| crystal | space group | system | method | remark | result |
|---|---|---|---|---|---|
| diffusion of In along the (10-11)[1-210] symmetric tilt GB in hcp Ru | - | - | DFT-r2SCAN | this method missed its lab check | migration barrier of the In_Ru–V_Ru complex in the [1-210] direction 2.26 eV; migration barrier of the In_Ru–V_Ru complex in the [10-1-2] direction 2.99 eV |
| gas-phase protolysis Pt(CH3)(cod)(OH) + H2O → Pt(cod)(OH)2 + CH4 | - | cod: 1,5-cyclooctadiene | r²SCAN-D4//ωB97X-D3(BJ) | the same calculation in ωB97M-V missed its lab check on transition metals' reaction enthalpies | enthalpy of reaction at 298 K -20.9 kJ/mol |
| an O dangling bond (backed by two Al) near the interface of amorphous Al2O3 on monolayer WSe2 | - | 1.3 Å into the amorphous Al2O3 from interface 1, total charge 0, reaction: O-H → bare O + H on a nearby anion | HISS | one path at one site in one model; may include a change elsewhere in the stack; not checked against measurements | forward activation energy 0.61 eV; reverse barrier 0.51 eV; reaction energy ΔE_r (E_FS − E_IS) 0.10 eV |
| amorphous oxide of Ga and Zn in the atomic ratio 1:2 | - | O atom (bonded to 1 Ga and 3 Zn; 3.98 Å from the defect) at interstitial H (charge -1; as a hydroxyl; nearest metals Ga at 2.3 Å, Ga at 2.5 Å, Ga at 2.5 Å, Zn at 3.0 Å and Zn at 3.5 Å) | DFT-r2SCAN | such values missed their lab check; a learned potential made the glass; metals trap two of the electrons, and in HSE06 such forms are almost never as stable as charge +1 | NQCC C_Q for ¹⁷O 3.13 MHz; η_Q 0.38 |
| (001)-oriented tetragonal P4mm BaTiO3 sandwiched between SrO-terminated SrRuO3(001) (bottom) and Pt(001) (top), with the electrodes shorted | - | 17 cation planes thick, ending in TiO2, cubic perovskite SrRuO3 and fcc Pt strained to fit the film, abrupt single-domain model, polarized away from the top interface, reached by spontaneous reversal from the opposite polarity, planes counted from the interface that the polarization points away from | r²SCAN+rVV10 | not checked against measurements | layer-averaged cation Bader charge (cation layer 1) 2.18 e; layer-averaged cation Bader charge (cation layer 2) 1.57 e; layer-averaged cation Bader charge (cation layer 3) 2.29 e; layer-averaged cation Bader charge (cation layer 4) 1.56 e; layer-averaged cation Bader charge (cation layer 5) 2.29 e; layer-averaged cation Bader charge (cation layer 6) 1.56 e |
| gaseous Ga(C5Me5)Me2 | - | name: dimethyl(pentamethylcyclopentadienyl)gallium | G0W0@ωB97X-D3(BJ)//ωB97X-D3(BJ) | - | ionization energy of occupied level 1, counted from the highest, degenerate levels grouped 7.5 eV |
| amorphous In-Zn oxide (In:Zn = 1:1) | - | In atom (bonded to 6 O at 2.14 to 2.45 Å), defect-free, quenched sample 7 | LAK on r²SCAN geometries | such values missed their lab check, which had only other elements; a learned potential made the glass | C_Q (e²qQ/h) of ¹¹⁵In 151 MHz |
| GeTe | R3m | polar rhombohedral structure, in compression along [10-10], other stresses relaxed | DFT-r2SCAN | - | dilatation ΔV/V_0 at an applied compressive strain of 0.8% -0.4 %; dilatation ΔV/V_0 at an applied compressive strain of 2% -0.7 %; dilatation ΔV/V_0 at an applied compressive strain of 4% -0.9 %; dilatation ΔV/V_0 at an applied compressive strain of 6% -0.8 %; dilatation ΔV/V_0 at an applied compressive strain of 8% 0.0 % |
| paraguanajuatite (Bi2Se3) | - | molybdenum atom occupying a bismuth lattice site | r²SCAN+rVV10 | - | shortest Mo–Se separation, defect charge +3 2.43 Å; off-centre displacement of the Mo atom at charge +3 0.05 Å; shortest Mo–Se separation, defect charge +2 2.48 Å; off-centre displacement of the Mo atom at charge +2 0.09 Å; shortest Mo–Se separation, defect charge +1 2.56 Å; off-centre displacement of the Mo atom at charge +1 0.22 Å |
| Mo(110) with no preadsorbed species | - | band of the up-and-down vibration of H bonded to three Mo (mixed with the in-plane vibration of H bonded to three Mo; one mode per cell) at the reacting site after the step H2O → OH* + H* (H2O dissociates at a bond to H), cell area 1.1 nm² | r²SCAN+rVV10 | such values missed their lab check in r2SCAN+rVV10; the product may have lower forms | harmonic frequency 1269 cm⁻¹; harmonic frequency of the deuterated isotopologue (D replacing H) 898 cm⁻¹ |
| bare (110)-oriented tantalum surface | - | ordered monolayer of the sulfonic acid C10H5F17O3S (R-SO3H → RSO3* + ½ H2, R = 1H,1H,2H,2H-perfluorodecyl), areal density 3.26 nm⁻², 1-molecule supercell | rev-vdW-DF2 | this kind of calculation missed its lab check | height of the monolayer's topmost atom above that of the uncoated surface, excluding hydrogen atoms 14.9 Å |
| ordered Hf0.5Zr0.5O2 | Pc | complex formed by a titanium atom occupying a hafnium lattice site and a fluorine atom occupying an oxygen lattice site, polar orthorhombic phase, Hf and Zr in alternate (001) planes, charge +2, spin 1/2, on the O site with 1 Hf and 2 Zr at a mean 2.11 Å, about C1 symmetry, nucleus: Zr with 7 O at 2.02 to 2.36 Å, 2.36 Å from the atom with the most spin | DD-PBE0 on HSE06 geometries | - | spin density integrated over the atom's Voronoi cell -0.003 electrons |